First-principles data

When the reaction O-H* + SiH3(NSi2H6) → O-SiH2(NSi2H6)* + H2 on methylated amorphous SiO2 (a model of SiOCH), with 2.8 Si-CH3 and 1.4 OH per nm² (1.45 nm² cell, gas at 10 Pa) is calculated with transition-state theory on rev-vdW-DF2//r2SCAN+rVV10 (remark: this method missed its lab check on sticking probabilities; one patch of a glass that a learned potential made; the slab may have a lower form; with estimated vibrations), the common logarithm of the forward reaction rate coefficient (per second, from the adsorbed state) at 250 °C is -1.1.